Computed values

[r2SCAN+D3(BJ)] BaSiP2O8 (space group C2/m): computed widest gap near the Fermi level = 6.288 eV, computed gap between filled and empty levels = 6.288 eV
[RS-DDH] KZnP (space group P63/mmc), Se substituting for P, 1 in 8: computed widest gap near the Fermi level = 1.011 eV, computed gap between filled and empty levels = 0.000 eV